Calculated properties

Calculations on tetragonal Ca8P5Br [I-4] with r2SCAN yield a r2SCAN gap without the coupling of 2.03 eV.

Calculations on C20H22CuN4O8 [P-1] with r2SCAN+rVV10 shifted to the HSE06 gap yield a refractive index at long wavelengths of 1.78, an electronic permittivity of 3.17, a refractive index at 589 nm of 1.83, a birefringence at long wavelengths of 0.463, a birefringence at 589 nm of 0.529 and a Abbe number of 22.